DFT results

At the GGA-PBE level, Co1 Ge2 La1 Ni1 (space group P4/nmm, tetragonal) ((1+1) SL) (remark: doubtful) shows a net moment of 0.2 μB per atom.

At the GGA-PBE level, Li2 S2 V1 (space group Fmm2, orthorhombic) shows a net moment of 0.4 μB per atom.

According to GGA-PBEsol, Co2 Fe1 Mn1 (space group P4/mmm, tetragonal) (remark: doubtful) has a net moment of 0.2 μB per atom.

At the optB86b-vdW level, Fe1 Ge2 Mn1 Ni2 (space group P$\bar{6}$m2, hexagonal) ((2+2) SL) shows a net moment of 0.8 μB per atom.

According to rSCAN, fcc Co has a net moment of 1.8 μB per atom. Measurements on it find a saturation moment per atom of 1.7 μB (close-packed cubic).